LaNiRhSn₂ (P4/nmm, no. 129), neutral Rh_{Ni} center, 30-atom cell
functional: r2SCAN+rVV10
density of states within about 0.4 eV of the Fermi level: 0.519 states/eV per atom

Pt2Al3 (P-3m1)
functional: DFT (PBEsol)
density of states within about 0.4 eV of the Fermi level: 0.197 states/eV per atom

Al7P3As4 (R3m), neutral As vacancy (site 4 of 4), 42-atom cell
functional: HSE12s
remark: doubtful
computed widest gap near the Fermi level: 0.818 eV
net spin moment of the cell: 0.500 μB
largest spin moment on one atom: 0.047 μB

layered perovskite Sr₂RuO₄, (001)-oriented surface, 12.7 Å film
functional: DFT (LDA)
surface energy: 0.9 J/m²

Sn₂Ge₃ (Cm, no. 8), As_{Sn} center (site 1 of 4), 1 in 12
functional: DFT (r2SCAN)
substitution energy: 0.5 eV

Mn₂IrRh₂PtAlGa (I2₁2₁2₁, no. 24)
functional: N12
net magnetic moment: 1.1 μB per atom

MgCdZnTe₃ (Imm2, no. 44), (010)-oriented surface, 11.2 Å film
functional: DFT (r2SCAN)
electron affinity: 3.4 eV

Hg₃Se₂Te (Pmm2, no. 25), Sb_{Te} center, 1 in 4
functional: r2SCAN+SOC
remark: doubtful: it includes the strain energy of another functional's geometry
substitution energy: 0.9 eV